When a (110)-oriented surface of V$_4$Fe$_5$Ga in P4/mmm (4.0 Å slab) is calculated with PBEsol (remark: doubtful), the average distance from each atom to its closest neighbor is 2.296 angstrom, the geometric slab thickness excluding atomic radii is 2.857 angstrom and the shortest nearest-neighbor distance is 2.249 angstrom.